[PET-OMat-S (machine-learned potential)] Zr₂IrAu (Pmc2₁, orthorhombic): formation energy = -0.8 eV/atom
[DFT (PBEsol)] TiCu3Al2 (P63/mmc): lowest optical phonon at the zone centre (negative if imaginary) = 75.87 cm⁻¹
[DFT (PBEsol)] Mn₂GaS₄ (Fd3̄m, cubic) (remark: not the ground state): lowest optical phonon at the zone centre (negative if imaginary) = 72.34 cm⁻¹
[HSE06 hybrid DFT] SrCa3Cu4 (P3m1), +2% uniaxial strain along [1-100]: density of states within about 0.2 eV of the Fermi level = 0.439 states/eV per atom